Calculated properties

Q: What does r2SCAN meta-GGA give for ordered Mg1.5Hg0.5Rh in P4/mmm?
A: The crystal density is 8.11 g/cm3, the energy above the convex hull of competing phases is 6 meV per atom and the density of states at the Fermi level is 0.32 per eV per atom.

Task: estimate the r2SCAN meta-GGA result for Mg6SbPN2 in R32.
Answer: crystal density 3.52 g/cm3 and energy of cohesion 3.38 eV/atom

Task: estimate the DFT (PBEsol) result for Sc2PtAu in P4/mmm.
Answer: crystal density 11.05 g/cm3 and density of states at the Fermi level 0.71 per eV per atom

Q: What does r²SCAN+rVV10 give for BaPb2 in P-3m1?
A: The crystal density is 8.23 g/cm3, the energy above the convex hull of competing phases is -20 meV per atom, the energy of cohesion is 3.45 eV/atom and the density of states at the Fermi level is 0.02 per eV per atom.